Crystal  Symmetry  Theory  Remark  Result  experimental value
Cu2MnCr3S8  Pmna, orthorhombic  r2SCAN  -  Cu 3d electron count per atom (filled states) 9.6; barycentre of the filled part of the Cu 3d band referenced to the Fermi energy -2.31 eV; Mn 3d electron count per atom (filled states) 5.3; barycentre of the filled part of the Mn 3d band referenced to the Fermi energy -3.64 eV; Cr 3d electron count per atom (filled states) 4.7; barycentre of the filled part of the Cr 3d band referenced to the Fermi energy -2.34 eV  -
AgZnF3  R-3, rhombohedral  r2SCAN  -  r2SCAN-calculated gap in the absence of spin-orbit effects 1.82 eV  -
SrP2O6  P21/c  r2SCAN  -  convex hull distance ΔE_hull 0.0 meV per atom; cohesive energy 5.58 eV atom⁻¹; D_calc 3.26 g cm⁻³  SrP2O6 (amorphous): density 3.2 g/cm³
CuGa2O(SeO3)3  Pmna, orthorhombic  HSE06  -  calculated smallest direct band-gap energy Eg,dir 3.41 eV  -
InCrI6  C2  HSE06  -  highest Cr on-site moment magnitude within atom-centered spheres 3.18 Bohr magnetons  -
Rb4MgCdPb2  C2/m, monoclinic  r²SCAN shifted to the HSE06 gap + SOC  -  refractive index (589 nm, nearly ⊥ bc plane) 2.96; n(589 nm) at 8° from c 3.15; index of refraction for b-polarized light (589 nm) 1.96  -
CuPdP2O7  C2  HSE06  -  highest Cu on-site moment magnitude within atom-centered spheres 0.80 Bohr magnetons  -
Ag2Cr2SnS6  C2/m  r2SCAN  -  magnetic moment per atom 0.00 μ_B/atom  -
C18H30N4S2  P-1, triclinic  r²SCAN+rVV10  -  closest C–H contact distance 1.08 Å; closest C–N contact distance 1.32 Å; distance between nearest carbon atoms 1.37 Å; closest C–S contact distance 1.75 Å  -
SmCoH6  R-3m  r2SCAN  4f levels left out  convex hull distance ΔE_hull 0.0 meV per atom; D_calc 5.80 g cm⁻³  -
HfHSBr  R3m, rhombohedral  r²SCAN+rVV10  -  me* 0.93 m₀  -
ZrPd6Au5  Cmmm  r2SCAN  -  resistivity × MFP, worst axis 18.6 ×10⁻¹⁶ Ω m²  -